DFT results

r2SCAN, calibrated run on Rb4FeCrO8 (P21/m) finished: ⁵⁷Fe Mössbauer isomer shift δ = -1.02 mm/s
r2SCAN, calibrated run on Rb2BaFeCrO8 (R3m) finished: ⁵⁷Fe Mössbauer isomer shift δ = -1.02 mm/s